monoclinic InIr2O6 (indium iridium oxide) (P2_1/m) was studied in r²SCAN, where its largest local moment equals 0.20 μ_B, its net magnetization equals 0.00 T and its E(lowest non-FM order) − E(FM) equals -4 meV per magnetic atom.
cubic SnS2 (tin sulfide) (Pa-3) was studied in r²SCAN+rVV10, where its shear modulus equals 32 GPa and its modulus of elasticity in tension equals 87 GPa.
Within r²SCAN, MgPd2Sb (Fm-3m) is found to have a V/N of 17.1 A^3/atom.
Within r²SCAN+U, monoclinic TlScCr2O8 (thallium scandium chromium oxide) (C2/m) is found to have a V/N of 16.7 A^3/atom.